Q: What does DFT (r2SCAN) give for monoclinic ordered Sn₀.₅Si₀.₃₇₅Ge₀.₁₂₅ [Cm, no. 8]?
A: The average distance between Ge and its 4 nearest neighbours is 2.579 Å and the average distance between Si and its 4 nearest neighbours is 2.553 Å.

Q: What does DFT (PBEsol) give for monoclinic ordered Sn₀.₂₅Ge₀.₇₅Se₂ [C2, no. 5]?
A: The average distance between Ge and its 4 nearest neighbours is 2.374 Å and the average distance between Sn and its 4 nearest neighbours is 2.554 Å.

Task: estimate the DFT (r2SCAN) result for triclinic SiGe₅O₁₂ [P1, no. 1].
Answer: average distance between Ge and its 4 nearest neighbours 1.743 Å

Task: estimate the DFT (r2SCAN) result for monoclinic Pb₃Si₄Ge [Pm, no. 6].
Answer: average distance between Ge and its 4 nearest neighbours 2.524 Å and average distance between Si and its 4 nearest neighbours 2.525 Å